DFT results

| Crystal | Symmetry | System | Method | Result |
|---|---|---|---|---|
| tetragonal Ti-Co-Al compound TiCoAl | I4mm, No. 107 | (100) face, 8.5 Å film | PBEsol | γ$_{surf}$ 2.49 J/m^2 |
| cubic Fe-Pd-Pt compound Fe$_{12}$PdPt$_{3}$ | Im$\bar{3}$m, No. 229 | - | r²SCAN | total magnetic moment per atom 2.33 μB/atom |
| BaGeAs | - | thin film exposing the (11$\bar{2}$0) face, about 9 Å thick | HSE06 | vacuum work function 3.19 eV |
| KRhSe2 | P-3m1 | (10-10) surface, 16.5 Å film | GW (G₀W₀@PBEsol) | computed smallest direct gap 1.216 eV |